First-principles data

| formula | space group | functional | result |
|---|---|---|---|
| MgTi4C2P | #187 | DFT (r2SCAN) | mass density 3.982 g/cm³; average nearest-neighbor distance 2.305 Å; unit-cell edge length a 3.139 Å; lattice parameter c 13.23 Å; average nearest-neighbor distance at the 12-coordinate Mg site 3.158 Å |
| AlSH | #187 | DFT (r2SCAN) | mass density 3.014 g/cm³; average nearest-neighbor distance 2.139 Å; unit-cell edge length a 3.319 Å; lattice parameter c 3.467 Å; average nearest-neighbor distance at the 3-coordinate Al site 1.916 Å |
| IrCo2GeSi2 | P4mm | DFT (r2SCAN) | mass density 10.22 g/cm³; average nearest-neighbor distance 2.418 Å; unit-cell edge length a 2.826 Å; lattice parameter c 8.926 Å; average nearest-neighbor distance at the 14-coordinate Ir site 2.765 Å |
| SnCdTeO6 | #149 | hybrid DFT (HSE06) | mass density 6.474 g/cm³; average nearest-neighbor distance 1.988 Å; unit-cell edge length a 5.271 Å; lattice parameter c 4.848 Å; average nearest-neighbor distance at the 6-coordinate Sn site 2.057 Å |
| AuCoSe2 | P63/mmc | DFT (r2SCAN) | mass density 8.717 g/cm³; average nearest-neighbor distance 2.387 Å; unit-cell edge length a 3.537 Å; lattice parameter c 14.55 Å; average nearest-neighbor distance at the 4-coordinate Se site 2.387 Å |
| ordered Cd0.25Hg0.75Se0.75Te0.25 | #8 | DFT (r2SCAN) | mass density 7.251 g/cm³; average nearest-neighbor distance 2.686 Å; unit-cell edge length a 16.41 Å; length of lattice vector b 4.440 Å; lattice parameter c 7.668 Å; conventional-cell β 117.8 degrees |
| YTiCu | P4/nmm | DFT (r2SCAN) | mass density 5.488 g/cm³; average nearest-neighbor distance 2.611 Å; unit-cell edge length a 4.333 Å; lattice parameter c 6.456 Å; average nearest-neighbor distance at the 4-coordinate Ti site 2.543 Å |
| Cs2NaAsBrCl5 | I4mm | hybrid DFT (HSE06) | mass density 3.351 g/cm³; average nearest-neighbor distance 2.793 Å; unit-cell edge length a 7.516 Å; lattice parameter c 10.89 Å; Br–neighbour distance averaged over the 2 closest atoms 2.804 Å; Cl–neighbour distance averaged over the 2 closest atoms 2.656 Å |
| Sc-La-Cu compound Sc2LaCu | #99 | DFT (r2SCAN) | mass density 5.003 g/cm³; average nearest-neighbor distance 2.977 Å; unit-cell edge length a 3.405 Å; mean first-shell distance at the Sc site 3.274 Å |
| ZrAg2SeTe2 | #36 | DFT (r2SCAN) | mass density 6.713 g/cm³; average nearest-neighbor distance 2.697 Å; unit-cell edge length a 13.65 Å; length of lattice vector b 6.887 Å; lattice parameter c 6.748 Å; average nearest-neighbor distance at the 4-coordinate Zr site 2.755 Å |
| Y-In-Ag compound Y3InAg2 | #164 | DFT-PBEsol | mass density 6.936 g/cm³; average nearest-neighbor distance 3.075 Å; unit-cell edge length a 5.107 Å; lattice parameter c 6.331 Å; Ag–neighbour distance averaged over the 8 closest atoms 3.131 Å; In–neighbour distance averaged over the 8 closest atoms 3.179 Å |
| beryllium zinc telluride (Be3ZnTe4) | #215 | DFT (r2SCAN) | mass density 5.195 g/cm³; average nearest-neighbor distance 2.486 Å; unit-cell edge length a 5.776 Å; Zn–neighbour distance averaged over the 4 closest atoms 2.597 Å; Be–neighbour distance averaged over the 4 closest atoms 2.471 Å |
| Pt2AgSn | Fm-3m | DFT (r2SCAN) | mass density 15.11 g/cm³; average nearest-neighbor distance 2.803 Å; unit-cell edge length a 6.472 Å; average nearest-neighbor distance at the 8-coordinate Pt site 2.803 Å |
| Nb2WTiC4 | Cm | DFT (r2SCAN) | mass density 8.711 g/cm³; average nearest-neighbor distance 2.195 Å; unit-cell edge length a 7.602 Å; length of lattice vector b 3.004 Å; lattice parameter c 7.796 Å; conventional-cell β 94.41 degrees |
| yttrium scandium aluminum nitride (Y3Sc2Al2N7) | #139 | hybrid DFT (HSE06) | mass density 4.958 g/cm³; average nearest-neighbor distance 2.132 Å; unit-cell edge length a 3.286 Å; lattice parameter c 31.56 Å; average nearest-neighbor distance at the 6-coordinate Al site 2.252 Å |
| lanthanum platinum nitride (LaPtN) | #131 | DFT (r2SCAN) | mass density 10.47 g/cm³; average nearest-neighbor distance 2.199 Å; unit-cell edge length a 3.942 Å; lattice parameter c 7.104 Å; average nearest-neighbor distance at the 2-coordinate Pt site 1.971 Å |
| Mg3CdSe4 | R-3m | DFT-PBEsol | mass density 5.000 g/cm³; average nearest-neighbor distance 2.741 Å; unit-cell edge length a 3.890 Å; lattice parameter c 38.10 Å; average nearest-neighbor distance at the 6-coordinate Cd site 2.800 Å |
| Ta-Nb-Mo-Rh compound TaNb2Mo2Rh | #107 | DFT (r2SCAN) | mass density 11.12 g/cm³; average nearest-neighbor distance 2.750 Å; unit-cell edge length a 4.553 Å; lattice parameter c 19.06 Å; Ta–neighbour distance averaged over the 14 closest atoms 2.961 Å; Nb–neighbour distance averaged over the 14 closest atoms 2.959 Å |
| Li-Be-Bi compound LiBeBi | #186 | DFT (r2SCAN) | mass density 6.748 g/cm³; average nearest-neighbor distance 2.625 Å; unit-cell edge length a 4.280 Å; lattice parameter c 6.979 Å; average nearest-neighbor distance at the 10-coordinate Be site 2.899 Å |
| TiRhCuPb | F-43m | DFT (r2SCAN) | mass density 10.88 g/cm³; average nearest-neighbor distance 2.754 Å; unit-cell edge length a 6.360 Å; average nearest-neighbor distance at the 8-coordinate Pb site 2.754 Å |
| ordered AuGa0.5Al0.5O2 | #51 | DFT (r2SCAN) | mass density 9.942 g/cm³; average nearest-neighbor distance 1.977 Å; unit-cell edge length a 12.27 Å; length of lattice vector b 2.949 Å; lattice parameter c 5.120 Å; average nearest-neighbor distance at the 2-coordinate Au site 2.102 Å |
| CsSbTe2 | #160 | DFT (r2SCAN) | mass density 5.301 g/cm³; average nearest-neighbor distance 3.292 Å; unit-cell edge length a 4.532 Å; lattice parameter c 26.93 Å; average nearest-neighbor distance at the 6-coordinate Cs site 3.830 Å |
| SnZn3SSe3 | P3m1 | hybrid DFT (HSE06) | mass density 4.803 g/cm³; average nearest-neighbor distance 2.480 Å; unit-cell edge length a 3.997 Å; lattice parameter c 14.59 Å; average nearest-neighbor distance at the 4-coordinate Sn site 2.918 Å |
| scandium platinum bismuth antimonide (Sc4Pt4Bi3Sb) | #215 | DFT (r2SCAN) | mass density 10.53 g/cm³; average nearest-neighbor distance 2.777 Å; unit-cell edge length a 6.460 Å; Sb–neighbour distance averaged over the 4 closest atoms 2.736 Å; Bi–neighbour distance averaged over the 4 closest atoms 2.818 Å |